Computed values

We ran DD-PBE0 on HSE06 geometries on a defect pair of Ga-site Fe and F at an interstitial site in wurtzite GaN (charge -1, spin 5/2, about Cs symmetry, nucleus: Ga with 4 N at 1.94 to 1.96 Å, 3.2 Å from the atom with the most spin, mean of 3 alike) and found that its ⁶⁹Ga quadrupolar coupling constant C_Q is -2.85 MHz and its net unpaired spin inside the atomic Voronoi polyhedron is 0.009 electrons.